[r2SCAN] Ga3Ta5 (space group No. 140) (remark: without LO-TO splitting): highest optical phonon frequency at Γ = 297 cm^-1
[r2SCAN] ordered Hf0.5Ti0.5N (space group No. 123): Eliashberg coupling constant λ = 1.03, partial λ of the lowest three phonon branches relative to λ_tot = 49 %, superconducting critical temperature T_c = 16 K, T_c^aniso = 18 K, Tc (McMillan) = 17 K, T_c^AD = 18 K
[r2SCAN+U] TiMnO4 (space group No. 14), at 300 K: intragrain lattice thermal conductivity along a for a grain size of 100 nm = 8.9 W/m-K, intragranular κ_lat along the b axis (grain size 100 nm) = 8.1 W/m-K, c-axis κ_ph within one 100 nm crystallite = 10 W/m-K
[r2SCAN] AlScZn3O6 (space group No. 160), at 600 K: median heat-carrier speed in the most thermally conductive direction = 2.3 km s⁻¹, median phonon lifetime (heat-carrying modes, κ_max direction) = 6.3 ps